First-principles data

La2Ir3Si (R-3m) was studied in r2SCAN meta-GGA, where its zz component of the Ir electric-field-gradient tensor in its principal axis system equals 21.0 ×10²¹ V/m² and its η of the EFG at Ir equals 0.69.
Within r²SCAN+rVV10, CdOsBr6 (C2/m) is found to have a zz component of the Os electric-field-gradient tensor in its principal axis system of 26.7 ×10²¹ V/m², a η of the EFG at Os of 0.04, an absolute value of the nuclear quadrupole coupling constant of osmium of 554 MHz and a highest nuclear quadrupole resonance frequency of osmium of 277 MHz.
Within r2SCAN meta-GGA, BaMgPtGa2 (Imm2) is found to have a zz component of the Pt electric-field-gradient tensor in its principal axis system of 24.0 ×10²¹ V/m² and a η of the EFG at Pt of 0.03.
LiMg4Os2H13 (P63/mmc) was studied in r2SCAN meta-GGA, where its zz component of the Os electric-field-gradient tensor in its principal axis system equals 0.085 ×10²¹ V/m² and its η of the EFG at Os equals 0.00.
Within r2SCAN meta-GGA, Sr₄PtAu₃ (Pmm2) is found to have a zz component of the Pt electric-field-gradient tensor in its principal axis system of 11.8 ×10²¹ V/m² and a η of the EFG at Pt of 0.96.
Ni3Ir2Ga3 (Cmmm) was studied in r2SCAN meta-GGA, where its zz component of the Ir electric-field-gradient tensor in its principal axis system equals -13.6 ×10²¹ V/m², its η of the EFG at Ir equals 0.24, its absolute value of the nuclear quadrupole coupling constant of iridium equals 268 MHz and its highest nuclear quadrupole resonance frequency of iridium equals 135 MHz.
Rh₃IrZn₂ (P4/mmm) was studied in r2SCAN meta-GGA, where its zz component of the Ir electric-field-gradient tensor in its principal axis system equals -8.63 ×10²¹ V/m², its η of the EFG at Ir equals 0.00, its absolute value of the nuclear quadrupole coupling constant of iridium equals 170 MHz and its highest nuclear quadrupole resonance frequency of iridium equals 85.1 MHz.
La3Rh2Au2Ge4 (Immm) was studied in r2SCAN meta-GGA, where its zz component of the Au electric-field-gradient tensor in its principal axis system equals 36.1 ×10²¹ V/m², its η of the EFG at Au equals 0.15, its absolute value of the nuclear quadrupole coupling constant of gold equals 478 MHz and its highest nuclear quadrupole resonance frequency of gold equals 240 MHz.
Within r2SCAN meta-GGA, LaScIn2 (P4/mmm) is found to have a zz component of the In electric-field-gradient tensor in its principal axis system of -1.83 ×10²¹ V/m², a η of the EFG at In of 0.00, an absolute value of the nuclear quadrupole coupling constant of indium of 34.1 MHz and a highest nuclear quadrupole resonance frequency of indium of 5.68 MHz.
Within r2SCAN meta-GGA, Ca₃OsN₃ (P6₃/m) is found to have a zz component of the Os electric-field-gradient tensor in its principal axis system of 33.7 ×10²¹ V/m² and a η of the EFG at Os of 0.00.
TiFeRhPt (I-4m2) was studied in r2SCAN meta-GGA, where its zz component of the Pt electric-field-gradient tensor in its principal axis system equals 17.3 ×10²¹ V/m² and its η of the EFG at Pt equals 0.00.
Sc3IrIn2Al3 (P-62m) was studied in r2SCAN meta-GGA, where its zz component of the Ir electric-field-gradient tensor in its principal axis system equals -11.7 ×10²¹ V/m² and its η of the EFG at Ir equals 0.00.
Within r2SCAN meta-GGA, NaSr₂OsO₆ (P2₁/c) is found to have a zz component of the Os electric-field-gradient tensor in its principal axis system of 19.7 ×10²¹ V/m², a η of the EFG at Os of 0.28, an absolute value of the nuclear quadrupole coupling constant of osmium of 409 MHz and a highest nuclear quadrupole resonance frequency of osmium of 207 MHz.
Within r2SCAN meta-GGA, PtCu₂Zn (Pmmn) is found to have a zz component of the Pt electric-field-gradient tensor in its principal axis system of -4.59 ×10²¹ V/m² and a η of the EFG at Pt of 0.52.
Pd₆AgAu (C2/m) was studied in r2SCAN meta-GGA, where its zz component of the Au electric-field-gradient tensor in its principal axis system equals 1.70 ×10²¹ V/m², its η of the EFG at Au equals 0.48, its absolute value of the nuclear quadrupole coupling constant of gold equals 22.5 MHz and its highest nuclear quadrupole resonance frequency of gold equals 11.7 MHz.
Hf6PtSb2 (P-62m) was studied in r2SCAN meta-GGA, where its zz component of the Pt electric-field-gradient tensor in its principal axis system equals 29.9 ×10²¹ V/m², its η of the EFG at Pt equals 0.00, its zz component of the Sb electric-field-gradient tensor in its principal axis system equals -0.53 ×10²¹ V/m², its absolute value of the nuclear quadrupole coupling constant of antimony equals 6.90 MHz and its highest nuclear quadrupole resonance frequency of antimony equals 2.07 MHz.
Sc₂Ni₃PtSi₄ (P-4m2) was studied in r2SCAN meta-GGA, where its zz component of the Pt electric-field-gradient tensor in its principal axis system equals -7.62 ×10²¹ V/m² and its η of the EFG at Pt equals 0.00.
Within r2SCAN meta-GGA, BaPtZn3 (Imma) is found to have a zz component of the Pt electric-field-gradient tensor in its principal axis system of -3.99 ×10²¹ V/m² and a η of the EFG at Pt of 0.20.
Li₃AuHg₂In₃ (P-62m) was studied in r2SCAN meta-GGA, where its zz component of the Au electric-field-gradient tensor in its principal axis system equals 11.5 ×10²¹ V/m², its η of the EFG at Au equals 0.00, its absolute value of the nuclear quadrupole coupling constant of gold equals 151 MHz, its highest nuclear quadrupole resonance frequency of gold equals 75.7 MHz and its zz component of the Hg electric-field-gradient tensor in its principal axis system equals 33.6 ×10²¹ V/m².
La2IrPd (Amm2) was studied in r2SCAN meta-GGA, where its zz component of the Ir electric-field-gradient tensor in its principal axis system equals 8.95 ×10²¹ V/m², its η of the EFG at Ir equals 0.53, its absolute value of the nuclear quadrupole coupling constant of iridium equals 177 MHz and its highest nuclear quadrupole resonance frequency of iridium equals 92.4 MHz.
Pd₃PtAg₂ (P2₁/m) was studied in r2SCAN meta-GGA, where its zz component of the Pt electric-field-gradient tensor in its principal axis system equals -8.38 ×10²¹ V/m² and its η of the EFG at Pt equals 0.02.
Within r2SCAN meta-GGA, AgCuHgSnS₄ (I-4) is found to have a zz component of the Hg electric-field-gradient tensor in its principal axis system of 8.18 ×10²¹ V/m², a η of the EFG at Hg of 0.00, an absolute value of the nuclear quadrupole coupling constant of mercury of 76.5 MHz and a highest nuclear quadrupole resonance frequency of mercury of 38.3 MHz.
Within r²SCAN+rVV10, Cs₂AuBr₅ (I4mm) is found to have a zz component of the Au electric-field-gradient tensor in its principal axis system of -5.37 ×10²¹ V/m² and a η of the EFG at Au of 0.00.
Within r2SCAN meta-GGA, LaIrAl₂ (R-3m) is found to have a zz component of the Ir electric-field-gradient tensor in its principal axis system of 4.55 ×10²¹ V/m² and a η of the EFG at Ir of 0.00.
Within r²SCAN+rVV10, HgZn2Cl6 (C2/c) is found to have a zz component of the Hg electric-field-gradient tensor in its principal axis system of 20.6 ×10²¹ V/m², a η of the EFG at Hg of 0.56, an absolute value of the nuclear quadrupole coupling constant of mercury of 193 MHz and a highest nuclear quadrupole resonance frequency of mercury of 101 MHz.
Ba₄Au₂Bi₅ (P2/m) was studied in r²SCAN+rVV10, where its zz component of the Au electric-field-gradient tensor in its principal axis system equals 39.6 ×10²¹ V/m², its η of the EFG at Au equals 0.62, its absolute value of the nuclear quadrupole coupling constant of gold equals 524 MHz and its highest nuclear quadrupole resonance frequency of gold equals 278 MHz.
Within r2SCAN meta-GGA, Ta₄Rh₅Ir₄ (I4/m) is found to have a zz component of the Ir electric-field-gradient tensor in its principal axis system of 4.67 ×10²¹ V/m² and a η of the EFG at Ir of 0.75.
Sr₂PtSn₃ (Cm) was studied in r2SCAN meta-GGA, where its zz component of the Pt electric-field-gradient tensor in its principal axis system equals -6.15 ×10²¹ V/m² and its η of the EFG at Pt equals 0.62.
Fe2Rh9Ir (P4/mmm) was studied in r2SCAN meta-GGA, where its zz component of the Ir electric-field-gradient tensor in its principal axis system equals -2.85 ×10²¹ V/m², its η of the EFG at Ir equals 0.00, its absolute value of the nuclear quadrupole coupling constant of iridium equals 56.3 MHz and its highest nuclear quadrupole resonance frequency of iridium equals 28.2 MHz.
Within r2SCAN meta-GGA, Nd₅Ir₂ (C2/c) is found to have a zz component of the Ir electric-field-gradient tensor in its principal axis system of 21.0 ×10²¹ V/m², a η of the EFG at Ir of 0.77, an absolute value of the nuclear quadrupole coupling constant of iridium of 415 MHz and a highest nuclear quadrupole resonance frequency of iridium of 227 MHz.
Within r2SCAN meta-GGA, Sc₄AuCBi (Cmcm) is found to have a zz component of the Au electric-field-gradient tensor in its principal axis system of 36.4 ×10²¹ V/m², a η of the EFG at Au of 0.39, an absolute value of the nuclear quadrupole coupling constant of gold of 482 MHz and a highest nuclear quadrupole resonance frequency of gold of 247 MHz.
Within r2SCAN meta-GGA, Fe₃Ir₂Pt (P4/mmm) is found to have a zz component of the Ir electric-field-gradient tensor in its principal axis system of 9.83 ×10²¹ V/m², a η of the EFG at Ir of 0.00, an absolute value of the nuclear quadrupole coupling constant of iridium of 194 MHz, a highest nuclear quadrupole resonance frequency of iridium of 97.0 MHz, a zz component of the Pt electric-field-gradient tensor in its principal axis system of 8.80 ×10²¹ V/m² and a η of the EFG at Pt of 0.00.